DFT results

formula	space group	case	functional	remark	result
β-Ga2O3	-	N_O center, charge 0, spin 1/2, on the O site with 3 Ga at a mean 1.87 Å, about Cs symmetry, nucleus: O with 3 Ga at 1.85 to 1.96 Å, 2.68 Å from the atom with the most spin	DFT-HSE06	-	Fermi contact hyperfine coupling a_iso of ¹⁷O -19.9 MHz; electron–nuclear dipolar coupling constant T for ¹⁷O (A∥ = A_iso + 2T) -8.89 MHz; ¹⁷O quadrupole coupling constant 5.67 MHz; η 0.05; site spin magnetisation (Voronoi-cell integration) 0.050 electrons; s-orbital spin population in the atom's PAW sphere 0.003 electrons
InGaZnO4	P2/m	Hf_In–v_In complex, Ga and Zn ordered in rows, charge -1, spin 1/2, on the In site with 6 O at a mean 2.19 Å and the In site with 6 O at a mean 2.19 Å, about C1 symmetry, nucleus: O with 1 Zn at 2.02 Å and 2 In at 2.23 Å, with the most spin	r2SCAN on HSE06 geometries	in a test radical the isotropic part was over 25% off the all-electron value	Fermi contact hyperfine coupling a_iso of ¹⁷O -93.0 MHz; electron–nuclear dipolar coupling constant T for ¹⁷O (A∥ = A_iso + 2T) -116 MHz
MgO	Fm-3m	C on O's site, charge +2, spin 1, about C2v symmetry, nucleus: O with 1 C at 1.39 Å and 4 Mg at 1.96 to 2.38 Å, 1.39 Å from the atom with the most spin	DFT-HSE06	this charge is never the stable one	Fermi contact hyperfine coupling a_iso of ¹⁷O -13.9 MHz; electron–nuclear dipolar coupling constant T for ¹⁷O (A∥ = A_iso + 2T) 11.2 MHz; ¹⁷O quadrupole coupling constant -8.02 MHz; η 0.23; site spin magnetisation (Voronoi-cell integration) 0.256 electrons; s-orbital spin population in the atom's PAW sphere 0.004 electrons
ZrSiO4	I41/amd	vacancy of O, charge -1, spin 1/2, about Cs symmetry, nucleus: O with 1 Si at 1.68 Å and 2 Zr at 2.16 to 2.21 Å, 4.36 Å from the atom with the most spin	DFT-HSE06	-	Fermi contact hyperfine coupling a_iso of ¹⁷O 2.78 MHz; electron–nuclear dipolar coupling constant T for ¹⁷O (A∥ = A_iso + 2T) 0.38 MHz; ¹⁷O quadrupole coupling constant -2.61 MHz; η 0.80; site spin magnetisation (Voronoi-cell integration) 0.000 electrons; atomic p spin population ρ_p (PAW sphere) -0.001 electrons
α-quartz SiO2	P3221	Ga_Si–N_O complex, charge -1, spin 1/2, about C1 symmetry, nucleus: O with 1 Si at 1.57 Å and 1 Ga at 1.81 Å, 2.96 Å from the atom with the most spin	r2SCAN on HSE06 geometries	in a test radical the isotropic part was over 25% off the all-electron value	Fermi contact hyperfine coupling a_iso of ¹⁷O -7.67 MHz; electron–nuclear dipolar coupling constant T for ¹⁷O (A∥ = A_iso + 2T) -2.83 MHz
rutile GeO2	-	N_O center, charge +2, spin 1/2, about C1 symmetry, nucleus: O with 3 Ge at 1.89 to 1.92 Å, 2.34 Å from the atom with the most spin	r2SCAN on HSE06 geometries	this charge is never the stable one; in a test radical the isotropic part was over 25% off the all-electron value	Fermi contact hyperfine coupling a_iso of ¹⁷O -15.9 MHz; electron–nuclear dipolar coupling constant T for ¹⁷O (A∥ = A_iso + 2T) -16.6 MHz
alpha-Al2O3	-	C_i center, charge +3, spin 1/2, about C1 symmetry, nucleus: O with 1 C at 1.38 Å and 3 Al at 1.98 to 2.17 Å, 1.38 Å from the atom with the most spin	PBEsol on HSE06 geometries	a lower, rearranged state exists	Fermi contact hyperfine coupling a_iso of ¹⁷O -18.4 MHz; electron–nuclear dipolar coupling constant T for ¹⁷O (A∥ = A_iso + 2T) -11.8 MHz; ¹⁷O quadrupole coupling constant -7.35 MHz; site spin magnetisation (Voronoi-cell integration) 0.064 electrons
m-HfO2	-	Al_Hf–N_O complex, charge +1, spin 1/2, on the O site with 3 Hf at a mean 2.08 Å, about C1 symmetry, nucleus: O with 3 Hf at 2.06 to 2.11 Å, 2.62 Å from the atom with the most spin	DD-PBE0 on HSE06 geometries	this charge is never the stable one	Fermi contact hyperfine coupling a_iso of ¹⁷O -6.01 MHz; electron–nuclear dipolar coupling constant T for ¹⁷O (A∥ = A_iso + 2T) -2.87 MHz; ¹⁷O quadrupole coupling constant 1.06 MHz; site spin magnetisation (Voronoi-cell integration) 0.016 electrons
bixbyite In2O3	Ia-3	Fe on In's site, charge +2, spin 3/2, on the In site with 6 O at a mean 2.18 Å, about S6 symmetry, nucleus: O with 4 In at 2.11 to 2.25 Å, 4.02 Å from the atom with the most spin, mean of 6 alike	DFT-HSE06	-	Fermi contact hyperfine coupling a_iso of ¹⁷O -0.45 MHz; electron–nuclear dipolar coupling constant T for ¹⁷O (A∥ = A_iso + 2T) -0.37 MHz; ¹⁷O quadrupole coupling constant 1.82 MHz; η 0.66; site spin magnetisation (Voronoi-cell integration) -0.001 electrons; atomic p spin population ρ_p (PAW sphere) -0.001 electrons
monoclinic ZrO2	P21/c	As_Zr center, charge -2, spin 1/2, about C1 symmetry, nucleus: O with 2 Zr at 1.97 to 1.98 Å, 2.61 Å from the atom with the most spin	DD-PBE0 on HSE06 geometries	this charge is never the stable one	Fermi contact hyperfine coupling a_iso of ¹⁷O -31.3 MHz; electron–nuclear dipolar coupling constant T for ¹⁷O (A∥ = A_iso + 2T) -4.37 MHz; ¹⁷O quadrupole coupling constant 0.87 MHz; site spin magnetisation (Voronoi-cell integration) 0.039 electrons
ordered Hf0.5Zr0.5O2	Pc	Ga_Hf center, polar orthorhombic phase, Hf and Zr in alternate (001) planes, charge +1, spin 1, about C1 symmetry, nucleus: O with 1 Ga at 1.95 Å and 2 Zr at 2.05 to 2.20 Å, 2.73 Å from the atom with the most spin	PBEsol on HSE06 geometries	a lower, rearranged state exists	Fermi contact hyperfine coupling a_iso of ¹⁷O -1.68 MHz; electron–nuclear dipolar coupling constant T for ¹⁷O (A∥ = A_iso + 2T) -5.55 MHz; ¹⁷O quadrupole coupling constant -2.92 MHz; site spin magnetisation (Voronoi-cell integration) 0.074 electrons
HfSiO4	I41/amd	N_O center, charge 0, spin 1/2, about Cs symmetry, nucleus: O with 1 Si at 1.63 Å and 2 Hf at 2.11 to 2.28 Å, 2.82 Å from the atom with the most spin, mean of 2 alike	PBEsol on HSE06 geometries	-	Fermi contact hyperfine coupling a_iso of ¹⁷O -6.85 MHz; electron–nuclear dipolar coupling constant T for ¹⁷O (A∥ = A_iso + 2T) -4.82 MHz; site spin magnetisation (Voronoi-cell integration) 0.030 electrons
wurtzite ZnO	-	Ga_Zn–v_Zn complex, charge 0, spin 1/2, about C1 symmetry, nucleus: O with 3 Zn at 2.00 to 2.01 Å, with the most spin	PBEsol on HSE06 geometries	-	Fermi contact hyperfine coupling a_iso of ¹⁷O -17.1 MHz; electron–nuclear dipolar coupling constant T for ¹⁷O (A∥ = A_iso + 2T) -57.3 MHz; ¹⁷O quadrupole coupling constant -2.97 MHz; site spin magnetisation (Voronoi-cell integration) 0.400 electrons
rutile (TiO2)	-	Fe_Ti center, charge 0, spin 2, about D2h symmetry, nucleus: O with 1 Fe at 1.87 Å and 2 Ti at 1.94 to 2.07 Å, 1.87 Å from the atom with the most spin, mean of 4 alike	PBEsol on HSE06 geometries	-	Fermi contact hyperfine coupling a_iso of ¹⁷O -3.69 MHz; electron–nuclear dipolar coupling constant T for ¹⁷O (A∥ = A_iso + 2T) 2.93 MHz; ¹⁷O quadrupole coupling constant -3.67 MHz; site spin magnetisation (Voronoi-cell integration) 0.109 electrons
hexagonal La2O3	P-3m1	C_O center, charge -1, spin 1/2, on the O site with 6 La at a mean 2.73 Å, about D3d symmetry, nucleus: O with 4 La at 2.35 to 2.48 Å, 4.6 Å from the atom with the most spin, mean of 6 alike	PBEsol on HSE06 geometries	-	Fermi contact hyperfine coupling a_iso of ¹⁷O 0.33 MHz; electron–nuclear dipolar coupling constant T for ¹⁷O (A∥ = A_iso + 2T) -0.13 MHz; ¹⁷O quadrupole coupling constant -0.59 MHz; site spin magnetisation (Voronoi-cell integration) 0.000 electrons